First-principles data

| crystal | symmetry | system | method | remark | top zone-centre optical mode [1/cm] |
|---|---|---|---|---|---|
| Co2CuAl4 | R-3m | - | PBEsol | without LO-TO splitting | 379 |
| NaScRuH6 | F-43m | - | PBEsol | without LO-TO splitting | 1876 |
| MgSn2P2 | R-3m | - | HSE06 | without LO-TO splitting | 286 |
| La2TaNbO8 | C2 | - | PBEsol | without LO-TO splitting | 790 |
| MnCo2Ni9 | P4/mmm | - | MEAM (force field) | without LO-TO splitting | 318 |
| Mg2ZnO3 | I4/mmm | (100) plane strained biaxially by +1% | PBEsol | without LO-TO splitting | 546 |
| RbCdSbCl6 | P312 | - | MACE-MPA-0 (machine-learned potential) | without LO-TO splitting | 242 |
| C12H10Br2ZnN2O4 | P-1 | - | MACE-MPA-0+D3(BJ) (machine-learned potential) | without LO-TO splitting | 3123 |
| Ga2Al4N3As3 | Cm | - | PET-OMAD-S (machine-learned potential) | doubtful: this method may have relaxed the cell to another structure than the given one; without LO-TO splitting | 691 |
| AgCuAl4 | C2/m | - | PET-OMat-S (machine-learned potential) | without LO-TO splitting | 330 |
| SrRuTeO6 | P312 | - | SevenNet-l3i5 (machine-learned potential) | without LO-TO splitting | 610 |
| Ti3MoSi4 | Pm | - | SevenNet-l3i5 (machine-learned potential) | without LO-TO splitting | 450 |
| Cd5S2Se2Te | C2/m | - | PET-OMAD-S (machine-learned potential) | without LO-TO splitting | 232 |
| Ge2Cd2STe3 | P4/mmm | - | SevenNet-0 (machine-learned potential) | without LO-TO splitting | 166 |
| La3CuZrS7 | P6_3 | - | r2SCAN | without LO-TO splitting | 384 |
| C2H6N10S2 | P-1 | - | r2SCAN+D3(BJ) | without LO-TO splitting | 3008 |
| Ag2PbSiSe2Te2 | C2 | - | MACE-MPA-0 (machine-learned potential) | without LO-TO splitting | 352 |
| Ce4PdPtN4 | Cmmm | - | PET-OMat-S (machine-learned potential) | without LO-TO splitting | 567 |
| Ti3C2N | Immm | - | PET-OMat-S (machine-learned potential) | without LO-TO splitting | 662 |
| SrPbO3 | R-3c | - | PBEsol | without LO-TO splitting | 605 |
| RuCo4NiAl2 | R-3m | - | PET-OMat-S (machine-learned potential) | without LO-TO splitting | 328 |
| Zr3PdNiCuAl3 | P-6 | - | MACE-MPA-0 (machine-learned potential) | without LO-TO splitting | 304 |
| C2N4O4S3 | C2/c | under an applied pressure of 3 GPa | rVV10 | without LO-TO splitting | 1464 |
| Lu2YAlO6 | R-3 | - | SevenNet-0 (machine-learned potential) | without LO-TO splitting | 629 |